Calculated properties

gaseous ZrMe2 (name: dimethylzirconium) was studied in binary-encounter-Bethe (BEB) theory on G0W0 levels//ωB97X-D3(BJ) (remark: not checked against measurements; a ground state's spin is unsure), where its total electron ionization cross section at 50 eV equals 13.7 Å², its total electron ionization cross section at 70 eV equals 13.7 Å², its total electron ionization cross section at 100 eV equals 12.9 Å², its total electron ionization cross section at 200 eV equals 9.78 Å², its total electron ionization cross section at 500 eV equals 5.55 Å² and its total electron ionization cross section at 1000 eV equals 3.32 Å².